Simulation summary

WTeSe (space group P-3m1), temperature: 900, carriers: electrons, doping: 19 by AMSET, without screening, in r²SCAN with spin-orbit coupling -> μ$_e$ (AMSET, 900 K) 62 cm² V⁻¹ s⁻¹, S (AMSET, n$_e$ = 10¹⁹ cm⁻³, T = 900 K) -554 μV/K
chalcopyrite CuAlS$_2$ by AMSET without the carriers' screening of phonons (r²SCAN's bands fitted to HSE06's, with spin-orbit coupling) -> μ$_e$ (AMSET, 900 K) 36 cm² V⁻¹ s⁻¹, peak n-type thermoelectric power factor S²σ at 900 K from AMSET 28.4 μW/(cm K²), S (AMSET, n$_e$ = 10¹⁹ cm⁻³, T = 900 K) -425 μV/K, zT_max (n-type, 900 K, assumed κ$_{lat}$) 1.19, electron mobility μ$_e$ at 900 K along the second-highest-mobility axis (AMSET) 36 cm² V⁻¹ s⁻¹, electron POP scattering rate at 900 K (undoped crystal) 108.7 per ps